Computed values

1. Sn₄PbSe₅ in I4/m, #87, at 4 gigapascals: MACE-MPA-0 (machine-learned potential) lowest optical phonon at the zone centre (negative if imaginary) 39.66 cm⁻¹
2. Pb5S3Se2 in R-3m: BEEF-vdW computed smallest direct gap 0.646 eV
3. Cs₂BiOF₅ in I4mm, #107: DD-RSH-CAM computed smallest direct gap 7.408 eV
4. CaLu₂SnO₆ in R3, #146: SevenNet-0 (machine-learned potential) lowest optical phonon at the zone centre (negative if imaginary) 111.7 cm⁻¹
5. ZrGeTe in P4/nmm, #129: GGA-PBEsol bulk modulus 100 GPa
6. Sr₂PdSn₃ in Cm, #8: r²SCAN formation energy -0.69 eV/atom
7. NaLiSrBr₄ in Cm, #8, at 1 gigapascals: PET-OMAD-S (machine-learned potential) lowest optical phonon at the zone centre (negative if imaginary) 33.95 cm⁻¹
8. HfRuFe₄ in F4̄3m, #216: MACE-MPA-0 (machine-learned potential) bulk modulus 166 GPa
9. Ti₃CoIr₂Al₆ in Cmmm, #65, at 15 gigapascals: OFR2 density of states within about 0.4 eV of the Fermi level 0.595 states/eV per atom
10. SrCaMn₄P₄ in Cmmm, #65: GGA-PBEsol density 5.043 g/cm³, mean distance to the nearest neighbour 2.398 Å, lattice constant a 5.351 Å, lattice constant b 10.84 Å, lattice constant c 5.352 Å, mean distance from Ca to its 16 nearest neighbours 3.191 Å
11. In₄GaPSb₄ in R3m, #160: r²SCAN elastic Debye temperature 212.5 K
12. MgZnS₂ in P3m1, #156, at 4 gigapascals: PET-OMat-S (machine-learned potential) mean lattice thermal conductivity at 300 K 14.64 W/(m K), lattice thermal conductivity across the c axis at 300 K 15.69 W/(m K), lattice thermal conductivity along the c axis at 300 K 12.53 W/(m K), mean lattice thermal conductivity at 300 K with a single isotope of each element 15.31 W/(m K)